With a mean-field microkinetic model on optB88-vdW//rev-vdW-DF2 (worse than guessing on published processes), we obtain for three-step thermal ALD of Ir on Ir(111) ([Ir(chd)(MeCp)] → O₂ → H₂) (doses: 10 Pa for 2 s then 100 Pa for 10 s then 100 Pa for 10 s, with 5 s purges, chd: 1,3-cyclohexadiene) (remark: this model missed its lab check; the model has no sink for the precursor's carbon, so any that stays limits growth; no growth of Ir; that may be false, as this functional puts deposition too far uphill; the outcome rests on a by-product's vapour pressure, which is very unsure) a net growth per cycle of iridium at a deposition temperature of 400 °C of 0.084 atoms/nm².